O3 adsorbed on amorphous SiO2 with 2.1 OSiMe3 and 2.1 OH per nm², molecularly adsorbed at 0.69 per nm² | RPBE-D3//r2SCAN+rVV10 (remark: not checked against measurements; one small patch, and a learned potential made the glass; the surface is metastable, as it has a lower form; at best metastable, as a reacted form is lower in r2SCAN+rVV10) | ΔE_ads (negative means binding): -0.14 eV
HNMe2 adsorbed on hydroxylated α-Al2O3(0001), with 15.3 bridging OH per nm², molecularly adsorbed at 0.73 per nm² | RPA+rSE@PBEsol//r2SCAN+rVV10 (remark: not checked against measurements) | ΔE_ads (negative means binding): -0.58 eV
MoO2Cl2 on hydroxylated monoclinic HfO2(001) with 7.6 bridging OH per nm², molecularly adsorbed at 0.95 per nm² | RPA+rSE@PBEsol//r2SCAN+rVV10 (remark: not checked against measurements) | ΔE_ads (negative means binding): -2.24 eV
SiCl4 adsorbed on Si(111), with one CH3 on each top Si atom, coverage 0.87 per nm², intact | ωB97M-V//r2SCAN+rVV10 (remark: not checked against measurements) | ΔE_ads (negative means binding): -0.37 eV